Computed values

We ran LDA on MgCoPt2B (space group #123) and found that its formation energy is -0.40 eV per atom.